First-principles data

formula  symmetry  case  functional  remark  result
monoclinic hafnium oxide  P2_1/c, No. 14  Si_Hf–Nb_Hf center, spin state with total moment 1 μB for defect charge 0 and 2 μB for defect charge -1, metastable form of the defect at charge -1  DFT-r2SCAN  from an extrapolated curve; such barriers missed their lab check, and real ones can be far lower  classical barrier for electron capture at charge state 0 (configuration-coordinate diagram) 0.05 eV; E_b (Marcus), electron capture, q = 0 0.05 eV
α-cristobalite SiO2(101) with 4.9 single silanols per nm²  -  reaction O-SiHCl2* + H2O → O-SiHCl(OH)* + HCl (co-reactant's ligand exchange; following O-H* + SiHCl3 → O-SiHCl2* + HCl; the grafted Si is bonded to one O of the surface), 1.63 nm² cell  transition-state theory on ωB97M-V//r2SCAN+rVV10 with a CCSD(T) cluster correction  r2SCAN+rVV10 missed its lab check on barriers  base-10 logarithm of the rate constant (s⁻¹) at 300 °C, with the adsorbed state as the initial state 8.1; base-10 logarithm of the rate constant (s⁻¹) at 400 °C, with the adsorbed state as the initial state 8.7
intergranular N in bcc W (Σ19 (116)[1-10] symmetric tilt boundary)  -  interstitial impurity, 1.62 impurity atoms per nm²  PBEsol + Landauer transport  the same calculation in r2SCAN missed its lab check on pure metals' clean boundaries; may not be converged  added area-specific resistance vs. the undoped boundary -0.1 fΩ m²; specific resistance 1.08 fΩ m²; ⟨R⟩, average electron reflection probability 50.9 %; ballistic Landauer conductance per unit area 0.4716 ×10¹⁵ S/m²
wurtzite GaN  P63mc  Cd on Ga's site next to Cd on Ga's site, charge -1, spin 1/2, about Cs symmetry, nucleus: Cd with 4 N at 2.15 to 2.19 Å, part of the defect, 2.19 Å from the atom with the most spin, the lower in isotropic coupling's size of 2 such  PBEsol on HSE06 geometries  -  spin density integrated over the atom's Voronoi cell 0.037 electrons
bare Ta(110)  -  C atom (bonded to 3 H and C) of intact adsorbed acetic acid, coverage 0.81 per nm²  PBEsol ΔSCF on r2SCAN+rVV10 geometries  at best metastable, as a reacted form is lower  C 1s BE (vs. E_F, one-point calibration to experiment) 285.45 eV
Sc at the Σ11 (332)[1-10] symmetric tilt grain boundary in bcc Mo  -  substituting for Mo, 4.3 solute atoms per nm²  LAK + Landauer transport  the same calculation in r2SCAN missed its lab check on pure metals' clean boundaries; may not be converged  added area-specific resistance vs. the undoped boundary 0.023 fΩ m²; specific resistance 0.980 fΩ m²; ⟨R⟩, average electron reflection probability 53.1 %; ballistic Landauer conductance per unit area 0.5419 ×10¹⁵ S/m²
a-InGaZnO (In:Ga:Zn = 1:4:1)  -  Ga atom (bonded to 4 O; 2.64 Å from the defect) at an O vacancy (charge +2; the missing O was bonded to 2 Ga and 1 Zn; nearest metals Ga at 2.3 Å, Zn at 2.4 Å, Ga at 2.6 Å, Ga at 3.5 Å and Ga at 3.6 Å)  HSE06 on r2SCAN geometries  such values missed their lab check; a learned potential made the glass  ⁷¹Ga NMR quadrupolar coupling parameter C_Q 24.6 MHz
gaseous Cr(CO)4(NMe3)  -  name: tetracarbonyl(trimethylamine)chromium  binary-encounter-Bethe (BEB) theory on G0W0 levels//ωB97X-D3(BJ)  not checked against measurements  Maxwellian EII rate coefficient at kT_e = 2 eV 1.2e-15 m³/s; Maxwellian EII rate coefficient at kT_e = 3 eV 6.6e-15 m³/s; Maxwellian EII rate coefficient at kT_e = 5 eV 3.6e-14 m³/s; Maxwellian EII rate coefficient at kT_e = 10 eV 1.8e-13 m³/s
gas-phase dissociative electron attachment e⁻ + CoCp(PF3) → Co(PF3) + Cp⁻  -  -  PBE0-D3(BJ)//ωB97X-D3(BJ)  not checked against measurements  thermochemical reaction threshold ΔE(0 K) 2.32 eV
amorphous In-Ga-Zn oxide (In:Ga:Zn = 5:1:3)  -  Ga atom (with a share of the trapped electrons; neighbours O at 1.84, 1.92 and 1.98 Å; nearest metal In at 2.86 Å; 1.84 Å from the defect) at an O vacancy holding one H (charge -1; as H on metal; the missing O was bonded to 2 In, 1 Ga and 1 Zn; nearest metals Ga at 1.8 Å, In at 2.1 Å, In at 2.2 Å, Zn at 2.2 Å and In at 3.5 Å)  r2SCAN ΔSCF  not checked against measurements; a learned potential made the glass; it may ionize in a larger cell; metals trap two of the electrons, and in HSE06 such forms are almost never as stable as charge +1; without the cell's charged background, about 0.2 eV higher per unit of positive charge  Ga 2p XPS binding energy shift vs. the mean over Ga atoms in the defect-free film -0.49 eV
amorphous ternary oxide containing indium and gallium in a mole ratio of 1 to 5  -  In atom (bonded to 5 O and 1 H; to 5 O without the defect; 2.34 Å from the defect) at interstitial H (charge -1; as H on metal; nearest metals Ga at 1.6 Å, In at 2.3 Å, Ga at 3.0 Å, In at 3.1 Å and Ga at 3.2 Å)  LAK on r2SCAN geometries  such values missed their lab check, which had only other elements; a learned potential made the glass; usually not the lowest form at this charge  nuclear quadrupole interaction constant C_Q(¹¹⁵In) 128 MHz
diamond cubic silicon  -  point defect Ti_i, charge 0, spin 1, about C3v symmetry, nucleus: Si with 4 Si at 2.33 to 2.44 Å and 1 Ti at 2.43 Å, 2.43 Å from the atom with the most spin  DFT-HSE06  the ground state is unsure  spin density integrated over the atom's Voronoi cell 0.028 electrons; site-projected net spin of s character (PAW sphere) -0.009 electrons; p-projected spin magnetization within the atom's PAW sphere -0.009 electrons; atomic d spin population ρ_d (PAW sphere) 0.010 electrons
Ga2O3 (amorphous)  -  Ga atom (bonded to 5 O at 1.79 to 2.13 Å), quenched sample no. 7, free of defects  LAK on r2SCAN geometries  such values missed their lab check; a learned potential made the glass  ⁷¹Ga NMR quadrupolar coupling parameter C_Q -33.0 MHz
adsorbed Si on the (100) surface of ferromagnetic Ni  -  1.8 silicon atoms per square nanometre, energetically most favourable site  rev-vdW-DF2  -  maximum relaxation distance of any host atom 0.08 Å; lattice distortion energy of the host 0.07 eV
gaseous PtCl  -  name: platinum monochloride  binary-encounter-Bethe (BEB) theory on G0W0 levels//ωB97X-D3(BJ)  not checked against measurements  electron-impact total ionization cross section (TICS) at 70 eV 11.2 Å²; electron-impact total ionization cross section (TICS) at 100 eV 10.8 Å²; electron-impact total ionization cross section (TICS) at 200 eV 8.51 Å²; electron-impact total ionization cross section (TICS) at 500 eV 5.00 Å²; electron-impact total ionization cross section (TICS) at 1000 eV 3.03 Å²
bixbyite indium oxide  -  H_i–N_O center, spin state with total moment 1 μB for defect charge +1 and 0 μB for defect charge 0, metastable form of the defect at charge +1  DFT-HSE06  one charge is never the lowest (negative U)  donor level (+/0) above E_v 0.81 eV; donor level (+/0) below E_c 1.80 eV